Computed values

We ran DFT-r2SCAN on Li$_{3}$NpS$_{3}$ (No. 148) and found that its ab-plane hole mass is 6.8 mₑ and its hole mass parallel to the c-axis is 12 mₑ.
When TiTa$_{3}$O$_{6}$ (No. 148) is calculated with r2SCAN+U, the ab-plane hole mass is 2.0 mₑ and the hole mass parallel to the c-axis is 28 mₑ.